Simulation summary

According to r²SCAN+rVV10, CoGaSb3Sn2 in Cm, #8 has a mass per unit volume of 6.87 g/cm³, a formation energy ΔE_cp relative to the most competing phases of 226 meV/atom, a cohesion energy of 3.23 eV/atom and a density of states at the Fermi level of 0.44 per eV per atom.

At the DFT-r2SCAN level, CrFeP in P-62m, #189 shows a formation enthalpy of -0.5 eV/atom.

According to DFT-r2SCAN, As4Fe4Li3 in P4mm, #99 has a magnetization M of 0.0 μB/atom.

According to r²SCAN+U+rVV10, CuFFeH2O3 in P1, #1 has a rigidity modulus of 60 GPa and a Young's modulus of elasticity of 156 GPa.